| crystal | symmetry | theory | remark | result |
|---|---|---|---|---|
| Cd₂As₃P | C2 | GGA-PBEsol | doubtful | mh* (harmonic average over directions) 0.181 m_e |
| Cd₂BeSSe₂ | P3m1 | AM05 | - | mh* (harmonic average over directions) 0.297 m_e |
| MgZrIrIn | F-43m | LDA | - | mh* (harmonic average over directions) 0.551 m_e; GH 53.86 GPa; VRH-averaged elastic modulus E 144.5 GPa; c11 178.4 GPa; c12 139.0 GPa |
| CsRb₂LuI₆ | R3 | r²SCAN+D3(BJ) | doubtful | mh* (harmonic average over directions) 5.523 m_e |
| Hf2TiO6 | C2/m | GGA-PBEsol | doubtful | mh* (harmonic average over directions) 3.120 m_e |
| Sr₂SeH₂ | I4/mmm | LDA | doubtful | mh* (harmonic average over directions) 0.888 m_e |
| SrSF | C2/m | LDA | - | mh* (harmonic average over directions) 1.419 m_e; GH 32.93 GPa; VRH-averaged elastic modulus E 83.77 GPa; Poisson's ratio (Voigt–Reuss–Hill average) 0.272; polycrystalline longitudinal sound velocity 5.012 km/s |
| SnHfSi₂O₈ | Cmm2 | mTASK | - | mh* (harmonic average over directions) 1.824 m_e |
| Ga₄TeSeS₂ | Cm | r²SCAN+D3(BJ) | - | mh* (harmonic average over directions) 0.372 m_e; maximum zone-centre vibrational frequency of the computational cell 343.1 cm^-1; mixing energy relative to Ga₂SeS and Ga₂TeS in the C2/m structure 8.87 meV atom⁻¹ |
| NaAlTe₂ | C2 | r²SCAN | - | mh* (harmonic average over directions) 1.198 m_e |
| GaAlB₃N₅ | R3m | TASK | - | mh* (harmonic average over directions) 0.966 m_e |
| Rb₂TlSbO₄ | Imm2 | AM05 | doubtful | mh* (harmonic average over directions) 1.222 m_e |
| K₂ScInI₄Br₂ | P1̄ | LDA | - | mh* (harmonic average over directions) 0.682 m_e |
| In₄Al₄PAs₇ | R3m | PBEsol+D3 | - | mh* (harmonic average over directions) 0.177 m_e |
| MgWS₄ | C2/c | TASK | doubtful | mh* (harmonic average over directions) 0.498 m_e |
| NaCaMgInBr6 | R3 | GGA-PBEsol | - | mh* (harmonic average over directions) 2.908 m_e; GH 8.98 GPa; VRH-averaged elastic modulus E 24.05 GPa; c11 38.81 GPa; c12 22.41 GPa |